Simulation summary

monoclinic Na2 Np1 Pb3 S6 [C2/m, #12]
functional: DFT-HSE06
calculated band gap: 2.08 eV

monoclinic Cs1 Na1 Pa1 S3 [P2₁/m, #11]
functional: r2SCAN+rVV10
cell volume per atom: 31.1 A^3/atom

triclinic Au1 Br1 Cl3 Fe1 [P1, #1]
functional: r2SCAN+U+rVV10 shifted to the HSE06 gap
long-wavelength limit of the optical refractive index n∞: 2.09
electronic dielectric constant: 4.37
index of refraction n for 589 nm light: 2.27
long-wavelength birefringence: 0.249
birefringence Δn at 589 nm: 0.341
lowest photon energy with direct absorption coefficient α_dir ≥ 1 μm⁻¹: 2.61 eV

monoclinic Br1 F2 Sn1 Tl1 [P2₁/m, #11]
functional: r2SCAN+rVV10
cell volume per atom: 24.0 A^3/atom

tetragonal F1 Fe1 O1 [P4₂/m, #84]
functional: r2SCAN+U
cell volume per atom: 10.9 A^3/atom

Mn4O7F [P1]
functional: r2SCAN+U
Bader volume averaged over Mn sites: 6.9 Å3
Bader volume averaged over O sites: 11.0 Å3
Bader volume averaged over F sites: 10.4 Å3

tetragonal B2 Ru5 Sc2 V1 [P4/mbm, #127]
functional: DFT-r2SCAN
Sc-site Vzz: 2.64 ×10²¹ V/m²
Sc quadrupolar asymmetry parameter ηQ: 0.77
magnitude of e²qQ/h at the Sc site: 14.0 MHz
maximum scandium nuclear quadrupole resonance (NQR) frequency: 2.82 MHz
V-site Vzz: -1.74 ×10²¹ V/m²
V quadrupolar asymmetry parameter ηQ: 0.00

orthorhombic Bi1 Ca1 Cr1 O5 [Pbca, #61]
functional: r2SCAN+U
magnetization: 0.10 T